DFT results

| Compound | Space group | Functional | Remark | Magnetic moment [Bohr magnetons per atom] |
|---|---|---|---|---|
| triclinic Ag2NiTeO5 | #2 | r2SCAN+U | the magnetic order is undecided | 0.00 |
| trigonal KTlBi2 | #164 | r2SCAN+rVV10 | - | 0.00 |
| monoclinic Mn3Al22C14 | #13 | DFT-r2SCAN | the magnetic order is undecided | 0.23 |
| triclinic Li8InGa7Te16 | #1 | r2SCAN+rVV10 | - | 0.00 |
| monoclinic Ca2ZnAs2 | #6 | r2SCAN+rVV10 | - | 0.00 |
| MgHgCd | I4mm | r2SCAN+rVV10 | - | 0.00 |
| hexagonal Li2CuSb | #194 | DFT-r2SCAN | - | 0.00 |
| A15 V3Si | Pm-3n | DFT-r2SCAN | the magnetic order is undecided | 0.19 |
| hexagonal BaBe5 | #191 | DFT-PBEsol | - | 0.00 |
| orthorhombic Ta3H2 | #66 | r2SCAN+rVV10 | - | 0.00 |
| rhombohedral cadmium orthosilicate (Cd2SiO4) | #148 | r2SCAN0 | - | 0.00 |
| orthorhombic Sc2SbSe | #59 | DFT-r2SCAN | - | 0.00 |